First-principles data

ZnO, Si$_{Zn}$–V$_{Zn}$ center, charge +1, spin 1/2, about C1 symmetry, nucleus: Zn with 4 O at 1.94 to 2.00 Å, 2.0 Å from the atom with the most spin, the higher in isotropic coupling's size of 2 such / PBEsol on HSE06 geometries (remark: the isotropic part lacks core polarization) / a$_{iso}$(⁶⁷Zn) -14.6 MHz / axial component (A∥ − A$_{iso}$)/2 of the ⁶⁷Zn hyperfine tensor -2.31 MHz
ZnGaInO$_{4}$ (P2/m), Zn$_{Ga}$ center, Ga and Zn ordered in rows, charge 0, spin 1/2, about Cs symmetry, nucleus: Zn with 4 O at 1.94 to 1.98 Å, part of the defect, 2.52 Å from the atom with the most spin / PBEsol on HSE06 geometries (remark: the isotropic part lacks core polarization) / a$_{iso}$(⁶⁷Zn) -12.5 MHz / axial component (A∥ − A$_{iso}$)/2 of the ⁶⁷Zn hyperfine tensor 4.52 MHz